Simulation summary

formula & symmetry & method & result \\
\hline
Mg5 Sr3 Zn6 & Immm & DFT-r2SCAN & plasma frequency 3.97 eV; rms Fermi velocity 5.81 ×10⁵ m/s; resistivity times mean free path 19.6 ×10⁻¹⁶ Ω m²; lowest plasma frequency 3.38 eV; highest plasma frequency 4.66 eV; resistivity times mean free path along best axis 15.7 ×10⁻¹⁶ Ω m² \\
Ag1 Ge1 Sr1 & P-6m2 & DFT-r2SCAN & colour CIELAB (L*) 74; colour CIELAB (a*) 5; colour CIELAB (b*) 0.00; colour CIELAB (C*) 5 \\
Hg1 P2 & P43212 & DFT-r2SCAN & shear modulus 33.1 GPa; Young's modulus 84.7 GPa; Poisson ratio 0.28; density 6.31 g/cm³; hydrostatic bulk modulus 64.0 GPa; universal anisotropy index 0.26 \\
Tl2MnPuCl8 & P2/m & DFT-HSE06 & calculated least direct gap 1.21 eV \\
As1 C1 Na1 O7 V1 & P21 & r2SCAN+U & nearest neighbours (C–O) 1.22 Å; nearest neighbours (As–O) 1.67 Å; nearest neighbours (V–O) 1.78 Å; nearest neighbours (Na–O) 2.29 Å \\
Ca1 N4 Sr2 U1 & P2/m & DFT-r2SCAN & electron density of states mass 7.8 m_e; effective density of conduction states at 300 K 5.5e+20 per cm³; distance to the next conduction band 0.09 eV; hole mass 1.2 m_e; hole density of states mass 1.3 m_e; effective density of valence states at 300 K 3.6e+19 per cm³ \\
Cl4 O1 Rb1 V1 & C2 & r2SCAN+rVV10 & electron mass (at 2° from c) 2.0 m_e; electron mass (along b) 16 m_e \\
Ag6 Mg1 Sn1 & P4/mmm & DFT-r2SCAN & volume 18.1 Å³/atom \\
C6H14Cl3N2NaO8 & P-1 & r2SCAN+rVV10 & electron mass (along [110]) 3.4 m_e; electron mass (at 16° from [1−10]) 6.1 m_e \\
S & C2 & r2SCAN+rVV10 & hole mass (at 9° from c) 0.83 m_e; hole mass (along b) 2.1 m_e; hole mass (at 9° from the normal to the bc plane) 8.6 m_e \\
C5H7Cl2NO2 & P21/c & r2SCAN+rVV10 & electrons per atom (filled shells, N 2p) 3.6; band centre from the valence band top (filled shells, N 2p) -6.61 eV; electrons per atom (filled shells, Cl 3p) 5.3; band centre from the valence band top (filled shells, Cl 3p) -1.71 eV \\
Ga3 Mo1 Ti4 & I4/mmm & DFT-r2SCAN & reflectance (450 nm) 54 %; reflectance (550 nm) 53 %; reflectance (633 nm) 57 %; reflectance (650 nm) 57 % \\